HISS run on Ba5Mg (C2/m) (remark: without LO-TO splitting) finished: top zone-centre optical mode = 152 cm⁻¹
DFT (PBEsol) run on Ga4Al2As3P3 (P3m1) finished: cell volume per atom = 21.5 Å^3/atom
RPA@r2SCAN run on LiCoN (Pmn21) (remark: doubtful: it includes the strain energy of another functional's geometry) finished: E_form = -0.17 eV per atom
SCAN run on TiTaMoIr (F-43m) finished: theoretical VBM–CBM gap = 0.00 eV